- monoclinic ZrO2 in P21/c, Nb on Zr's site next to Si on Zr's site, charge 0, spin 1/2, about C1 symmetry, nucleus: Zr with 7 O at 2.03 to 2.31 Å, 3.94 Å from the atom with the most spin: PBEsol on HSE06 geometries (remark: hardly checked against measurements for such a metal; the isotropic part lacks core polarization) axial hyperfine parameter b of ⁹¹Zr (defined by A∥ = a + 2b) -0.64 MHz
- HfZrO4 in Pc, F on O's site next to La on Zr's site, polar orthorhombic phase, Hf and Zr in alternate (001) planes, charge -1, spin 1/2, on the O site with 1 Hf and 2 Zr at a mean 2.11 Å, about C1 symmetry, nucleus: Zr with 6 O at 2.11 to 2.42 Å and 1 F at 2.17 Å, with the most spin: HSE06 hybrid DFT (remark: hardly checked against measurements for such a metal; this charge is never the stable one; the orbital term is left out, and may be large; the isotropic part lacks core polarization) axial hyperfine parameter b of ⁹¹Zr (defined by A∥ = a + 2b) -13.0 MHz